HSE06 ΔSCF on r2SCAN+rVV10 geometries predicts that a surface Al atom (bonded to F and 3 N; 1.7 Å below the adsorbate-free surface's top heavy atom; one of 2 alike) beside reacted InMe3 (split into C2H6In (on Al and F) and CH3 (on Al)) on AlN(0001) with 3/4 ML of F (1 ML = one per top-layer Al atom) (coverage 1.00 per nm²) (remark: its lab check passed, but had no case like this; the slab has an unscreened polarization field; the slab's own field lowers the top's lines by roughly 0.55 eV against the substrate's; its calibration, in a metal, may not carry over; other products may be lower) has an Al 2p3/2 BE (vs. E_vac of the adsorbate-free surface, one-point calibration to experiment) of 79.55 eV.